DFT-HSE06 gives Ga2Te2S in Imm2 an electronic part of the relative permittivity (ε_el) of 7.52, an index of refraction of 2.74, an optical birefringence of 0.191, a sub-bandgap reflectance of 0.217 and an α_el of 23.1 Å³ per formula unit.